Simulation summary

compound  space group  system  theory  remark  result  lab value
Pb2HfSnO6 (lead hafnium tin oxide)  P4/mmm, No. 123  -  PBE  doubtful  hole mass (harmonic mean over directions) 0.510 m_e  -
SnGe3  R3m  -2% uniaxial strain along [0001]  PBE  -  density of states within about 0.2 eV of the Fermi level 0.080 states/eV per atom; energy relative to the unstrained cell 3.441 meV/atom; uniaxial stress, positive in tension -2.011 GPa  -
AlSb  R-3m  -  revTPSS  -  density of states within about 0.2 eV of the Fermi level 0.508 states/eV per atom; mean Fermi velocity 13.91 10⁵ m/s  -
SnSi5 (tin silicide)  Imm2, No. 44  at 1 GPa  PBEsol  -  volume 22 Å³/atom  -
TiNbMoN3  P3m1  -  revTPSS  -  calculated band gap 0.0 eV  -
Cd2ZnSeTe2  Imm2, No. 44  -  LDA  -  bulk modulus 53 GPa  -
Li-Au-In-Sn compound Li4Au2InSn  R3m, No. 160  -  PBEsol  -  density 8.200 g/cm³; mean distance to the nearest neighbour 2.777 Å; lattice constant a 4.543 Å; lattice constant c 22.27 Å; mean distance from the In site to its 14 nearest neighbours 2.970 Å  -
6H-zinc sulphide  -  -3% biaxial strain in the (0001) plane  GLLB-SC  -  hole mass (harmonic mean over directions) 0.478 m_e  unstrained ZnS (phase not stated): hole mass = 0.58 m_e
GeC7  P-43m, No. 215  -0.5% biaxial strain in the (001) plane  GFN1-xTB (tight binding)  -  calculated smallest direct gap 4.427 eV  -
MgPbAl4O8 (magnesium lead aluminum oxide)  F-43m, No. 216  -  r²SCAN  without LO-TO splitting  top optical phonon 856 cm-1  -
Ho4CrAs9 (holmium chromium arsenide)  C2/m, No. 12  -  PBE  -  lattice constant a 21.92 Å; lattice constant b 3.786 Å; lattice constant c 14.32 Å; β of the conventional cell 98.30 °  -
rubidium lead triiodide (RbPbI3)  Cmcm, No. 63  -  PBEsol  -  bulk modulus 16 GPa  -
Pb3ZrNb2O9 (lead zirconium niobium oxide)  Cm, No. 8  -  PBEsol  -  lowest optical phonon at the zone centre (negative if imaginary) 16.41 cm⁻¹  -
TiMo2Se6  -  sheet, on the lattice of TiMo2S6  PBEsol  -  work function 5.0 eV  -
GeSiO4  C2, No. 5  -3% uniaxial strain along [001]  HSE06@PBE  -  calculated band gap 6.2 eV  -
Heusler FeCo2In  Fm-3m  at 3 GPa  PBEsol  -  lowest optical phonon at the zone centre (negative if imaginary) 186.8 cm⁻¹  -